Q: What does LAK on r2SCAN geometries give for an In atom (with a share of the trapped electrons; neighbours O at 2.04, 2.15, 2.19 and 2.53 Å; nearest metal Ga at 2.67 Å; 2.87 Å from the defect) at an O vacancy holding one H (charge -1; as H on metal; the missing O was bonded to 3 In and 1 Ga; nearest metals Ga at 1.7 Å, In at 2.4 Å, In at 2.6 Å, In at 2.9 Å and In at 3.4 Å) in amorphous In-Ga-Zn oxide (In:Ga:Zn = 3:1:1) (remark: such values missed their lab check, which had only other elements; a learned potential made the glass; it may ionize in a larger cell; metals trap two of the electrons, and in HSE06 such forms are almost never as stable as charge +1; includes a lasting rearrangement of the glass)?
A: The ¹¹⁵In C_Q is 269 MHz and the asymmetry parameter η of the electric field gradient tensor is 0.81.

Q: What does ωB97M-V//ωB97X-D3(BJ) give for the gas-phase dissociative ionization e⁻ + Ti(C5Me5)(OMe)2 → Ti(C5Me5)(OMe) + OCH3⁺ (rearranged) + 2 e⁻ (remark: not checked against measurements)?
A: The reaction threshold energy from thermochemistry at 0 K is 11.62 eV.